DFT results

According to r²SCAN, the (210) surface of NiZnAs (space group F-43m) (remark: on (210), next to Ni) has a r2SCAN H2* dissociation barrier of 0.12 eV and a H2 dissociation TS energy (r2SCAN) of -0.17 eV.
According to r²SCAN, the (001) tetragonal ScBiSe surface (space group P4/nmm, tetragonal) (remark: on the ScSe side of (001), next to Sc) has a r2SCAN H2* dissociation barrier of 1.20 eV, a DFT-r2SCAN reaction barrier for H2 dissociation starting from the free molecule and clean surface of 1.05 eV, a dissociative chemisorption energy of H2 with fragments on neighbouring sites at the r²SCAN level of 0.68 eV and a H2 dissociation TS energy (r2SCAN) of 1.05 eV.
According to r²SCAN, the (01-11) surface of CoNiAlSi2 (space group P3m1) (remark: on the Si side of (01−11), next to Co) has a r2SCAN H2* dissociation barrier of 0.25 eV and a H2 dissociation TS energy (r2SCAN) of -0.10 eV.
According to r²SCAN, the (110) orthorhombic Sc4SeS4 surface (space group C222_1, orthorhombic) (remark: on (110), next to Sc) has a r2SCAN H2* dissociation barrier of 0.51 eV, a DFT-r2SCAN reaction barrier for H2 dissociation starting from the free molecule and clean surface of 0.27 eV, a dissociative chemisorption energy of H2 with fragments on neighbouring sites at the r²SCAN level of 0.19 eV and a H2 dissociation TS energy (r2SCAN) of 0.27 eV.
At the r²SCAN level, the (111) cubic Pd20Mg3Si6 surface (space group Fm-3m, cubic) (remark: on (111), next to Pd) shows a r2SCAN H2* dissociation barrier of 0.30 eV, a H2 dissociation TS energy (r2SCAN) of -0.02 eV and a dissociative chemisorption energy of H2 with fragments on neighbouring sites at the r²SCAN level of -0.71 eV.
According to r²SCAN, the (0001) hexagonal Mo2Ta5Pd2N6 surface (space group P6_3/mmc, hexagonal) (remark: on (0001), next to Pd) has a r2SCAN H2* dissociation barrier of 0.16 eV, a dissociative chemisorption energy of H2 with fragments on neighbouring sites at the r²SCAN level of -0.76 eV and a H2 dissociation TS energy (r2SCAN) of -0.11 eV.